Simulation summary

r2SCAN run on Ga4Ni2CoCa [R-3m] finished: elastic stiffness constant C11 = 208 GPa, elastic stiffness constant C12 = 76.1 GPa, elastic stiffness constant C13 = 38.1 GPa, elastic stiffness constant C33 = 127 GPa, elastic stiffness constant C44 = 46.9 GPa, elastic stiffness constant C14 = -25.8 GPa
r2SCAN run on Sn3RuBa [I4mm] finished: elastic stiffness constant C11 = 80.2 GPa, elastic stiffness constant C12 = 65.9 GPa, elastic stiffness constant C13 = 50.5 GPa, elastic stiffness constant C33 = 102 GPa, elastic stiffness constant C44 = 22.2 GPa, elastic stiffness constant C66 = 35.1 GPa